Calculated properties

[transition-state theory on r²SCAN+rVV10] amorphous Si3N4 with 4.3 NH2 and 4.3 NH per 100 Å² of surface, reaction N-H* + MoF6 → N-MoF5* + HF at a full inhibitor layer of acetic acid (bound by AcOH + NH2* → C2H3O2* + NH3; 4.3 per nm²), 1.16 nm² surface unit cell, gas-phase pressure of 10 Pa (remark: not checked against measurements; its edge-sharing tetrahedra may be unusually reactive; one patch of a glass that a learned potential made; the slab has a lower form; with estimated vibrations): log10(k_des/s⁻¹) of the gaseous product at 400 °C = 12.0, log10 of the reactive uptake coefficient at 400 °C = -7.6
[transition-state theory on r²SCAN+rVV10] methylated amorphous SiO2 (a model of SiOCH), with 2.8 Si-CH3 and 1.4 OH per nm², reaction Ru(tmm)(CO)3 → Ru(tmm)(CO)2* + CO (Ru(tmm)(CO)3 = tricarbonyl(trimethylenemethane)ruthenium) at a full inhibitor layer of (dimethylamino)dimethyl(octyl)silane (bound by SiMe2(nOct)(NMe2) + H* → SiC10H23* + C2H7N; 0.7 per nm²), 1.45 nm² cell, gas at 10 Pa (remark: not checked against measurements; one patch of a glass that a learned potential made; the slab may have a lower form; with estimated vibrations): log10(k_des/s⁻¹) of the gaseous product at 250 °C = 12.1, log10 of the reactive uptake coefficient at 250 °C = -19.2